Calculated properties

MS-PBEl gives lithium at the magnesium position (site 1 of 2) in Mg2 Mn1 O6 Pb1 (R3) (1 in 8) a total magnetic moment per cell of 11 μB and a maximum local spin moment of 2.759 μB.
HSE06 predicts that Bi substituting for Sb in Rb3Na2AuSb2 (R-3m) (1 in 8) has a computed largest spacing between adjacent energy levels near the Fermi level of 1.265 eV and a computed energy gap between occupied and unoccupied states of 1.265 eV.
PBEsol predicts that Fe7Ni (R-3m) has a density of states within about 0.4 eV of the Fermi energy of 1.070 states/eV per atom, a spin polarisation of the electronic states near the Fermi level of -8.49 % and a maximum local spin moment of 2.524 μB.
LDA gives a neutral vacancy on the silicon sublattice in Mg1 O8 Si2 Zn3 (C2) (28-atom cell) a total magnetic moment per cell of 4 μB and a maximum local spin moment of 0.844 μB.
mBEEF gives the (100) surface of Ge1 Pd4 (Cmmm) (8.0 Å film) a computed band-gap energy of 0.00 eV.
LDA predicts that Ni12 P7 U2 (P-6) has a density of states within about 0.4 eV of the Fermi energy of 1.063 states/eV per atom, a spin polarisation of the electronic states near the Fermi level of 26.97 % and a maximum local spin moment of 1.401 μB.
rev-vdW-DF2 predicts that a sheet of Bi1 Sb1 Se1 Te2 (R3m) (1 layer) (remark: doubtful) has an IP of 5.76 eV.
r2SCAN predicts that the (11-20) surface of Fe3 Ni5 (R3m) (4.9 Å film) has a density of states within about 0.2 eV of the Fermi energy of 0.830 states/eV per atom, a spin polarisation of the electronic states near the Fermi level of -63.77 % and a maximum local spin moment of 3.252 μB.